First-principles data

Formula & Symmetry & Case & Method & Formation energy [eV] \\
\hline
TaMo$_{2}$RuGe$_{8}$ & Pm & Va$_{\mathrm{Ge}}^{0}$ defect (site 6 of 8), 24-atom simulation cell, with respect to the elemental phases & DFT-PBEsol & 1.81 \\